Simulation summary

Compound  Space group  System  Theory  Remark  Result
hexagonal Co  P6$_{3}$/mmc, hexagonal  (0001) cleavage with Ta replacing Co atoms at the fracture plane, Ta in the uncleaved crystal, Ta areal density 4.78 nm⁻², i.e. 1 per 4 primitive 2D cells, uncharged cell, interlayer spacing 1.98 Å at the cut  DFT-PBEsol  -  net Bader charge of tantalum 1.10 e; closest Ta-Co contact 2.457 Å; magnetic moment on the Ta atom 0.41 μB; dilation normal to the plane of the sheet 0.18 Å
Ta dissolved interstitially in a-SiCN:H with 39% H  -  in the +1 charge state, mean over the most stable site of each cell  DFT (r2SCAN)  the glass is a bond-switching model  Ta Bader charge 2.25 e; spin moment of the whole cell (N↑ − N↓) 0.0 μB
clean (110) surface of tantalum  -  surface Ta atom (bonded to H and 10 Ta, and to Ge of the adsorbate; 0.1 Å above the adsorbate-free surface's top heavy atom; one of 2 alike) beside reacted GeH4 (split into GeH (on Ta) and 3 × H (on Ta)), coverage 0.81 × 10¹⁴ cm⁻²  r2SCAN on r2SCAN+rVV10 geometries  other products may be lower  net Bader charge of the tantalum atom in the ground state 0.34 e; Bader charge of Ta with the core hole (hole charge included) -0.41 e; spread of the Ta 4f7/2 initial-state shifts across like atoms (highest minus lowest) 0.35 eV